First-principles data

LaNbSi3 (P63/mmc), (11-20) surface, 12.4 Å film by PBEsol -> density of states within about 0.2 eV of the Fermi level 0.666 states/eV per atom
Ag4In5, (100) film, about 10 Å thick, with Sn for the outermost In by rev-vdW-DF2 -> density of states within about 0.2 eV of the Fermi level 0.363 states/eV per atom
tetragonal ordered Sn₀.₅Ge₃.₅C (I-4m2, tetragonal), (100)-oriented surface, 7.4 Å thick by HSE06 -> density of states within about 0.2 eV of the Fermi level 0.167 states/eV per atom
Rh-Ni compound RhNi₃, film, in (100) orientation,, approximately 8 Å in thickness, {0001}-oriented with respect to the parent hexagonal axes by LDA -> density of states within about 0.2 eV of the Fermi level 1.720 states/eV per atom, spin polarisation near the Fermi level -46.30 %, largest spin moment on one atom 0.780 μB
Mg-Zr-Au compound MgZr₂Au₃, film, in (101) orientation,, ~12 Å slab cut parallel to the {301} planes of the tetragonal parent structure by vdW-DF-C09 -> density of states within about 0.2 eV of the Fermi level 0.823 states/eV per atom
SrLa4Te5 (I4/mmm) by PBEsol -> density of states within about 0.2 eV of the Fermi level 0.606 states/eV per atom, shear modulus (Hill average) 25.16 GPa, Young's modulus (Hill average) 65.64 GPa, elastic constant C11 92.66 GPa, elastic constant C12 67.33 GPa, elastic constant C13 10.77 GPa
Ca2W2N5 (C2/m), (001) surface, 17.1 Å film by optB88-vdW -> density of states within about 0.2 eV of the Fermi level 0.290 states/eV per atom
monoclinic Rb₂NbF₂Br₄ (C2/m, monoclinic), (110)-oriented surface, 5.9 Å thick by PBEsol (remark: doubtful: a missing or small moment may come from starting with too little spin, or none) -> density of states within about 0.2 eV of the Fermi level 0.562 states/eV per atom
tetragonal Ni-Ga-Al compound Ni₃Ga₂Al (P4/mmm, tetragonal), (110)-oriented surface, 4.0 Å thick by HSE12 (remark: doubtful) -> density of states within about 0.2 eV of the Fermi level 0.348 states/eV per atom
Co-Pt-Ni compound Co₃PtNi₂, film, in (001) orientation,, approximately 10 Å thick, with Fe on the outermost Co sites by HISS (remark: doubtful: the run may have ended in a false, metastable or unconverged electronic or spin state) -> density of states within about 0.2 eV of the Fermi level 0.213 states/eV per atom, spin polarisation near the Fermi level 3.34 %, largest spin moment on one atom 3.420 μB
ScFe4P2 (P42/mnm), (100) surface, 10.2 Å film by r2SCAN -> density of states within about 0.2 eV of the Fermi level 0.731 states/eV per atom, spin polarisation near the Fermi level -19.54 %, largest spin moment on one atom 2.813 μB
rock-salt AmP by MS-B86bl -> density of states within about 0.2 eV of the Fermi level 1.671 states/eV per atom, mean Fermi velocity 1.480 10⁵ m/s, spin polarisation near the Fermi level 99.85 %, largest spin moment on one atom 6.106 μB
TiPd2In (P63/mmc), (10-10) surface, 11.4 Å film by HSE06 -> density of states within about 0.2 eV of the Fermi level 0.420 states/eV per atom
monoclinic V₂O₃ (vanadium oxide) (C2/m, monoclinic) by TASK -> density of states within about 0.2 eV of the Fermi level 0.561 states/eV per atom
tetragonal Fe-Al compound Fe₃Al₅ (P4/mmm, tetragonal) by r2SCAN -> density of states within about 0.2 eV of the Fermi level 0.535 states/eV per atom
Mg-In compound MgIn₈, film, in (001) orientation,, slab thickness of about 10 Å by GAM (remark: doubtful) -> density of states within about 0.2 eV of the Fermi level 0.425 states/eV per atom
tetragonal Ti-Bi compound Ti₂Bi (I4/mmm, tetragonal), (100)-oriented surface, 6.1 Å thick by HISS -> density of states within about 0.2 eV of the Fermi level 0.668 states/eV per atom
NbPd8 (I4/mmm), (100) surface, 16.5 Å film by r2SCAN -> density of states within about 0.2 eV of the Fermi level 0.834 states/eV per atom
trigonal La-Rh-Co compound La₆RhCo₂ (P-31m, trigonal), (11-20)-oriented surface, 3.5 Å thick by AM05 -> density of states within about 0.2 eV of the Fermi level 1.370 states/eV per atom
CaMnIrGe2 (I-4m2), (100) surface, 4.0 Å film by rVV10 -> density of states within about 0.2 eV of the Fermi level 0.696 states/eV per atom, spin polarisation near the Fermi level -3.93 %, largest spin moment on one atom 3.556 μB
tetragonal KLaNb₂O₆ (potassium lanthanum niobium oxide) (I-42m, tetragonal), (100)-oriented surface, 8.5 Å thick by PBEsol -> density of states within about 0.2 eV of the Fermi level 0.339 states/eV per atom
Ta-Nb compound Ta₂Nb, film, in (10-10) orientation,, ~12 Å slab cut parallel to {211} of the cubic parent structure, with Zr occupying the outermost Ta sites by r2SCAN -> density of states within about 0.2 eV of the Fermi level 1.300 states/eV per atom
trigonal SrMgPt₂Si₂ (strontium magnesium platinum silicide) (P-3m1, trigonal) by TM -> density of states within about 0.2 eV of the Fermi level 0.371 states/eV per atom
trigonal Ni₂Zn₂Ge (nickel zinc germanide) (P-3m1, trigonal), (10-10)-oriented surface, 6.8 Å thick by LDA -> density of states within about 0.2 eV of the Fermi level 0.537 states/eV per atom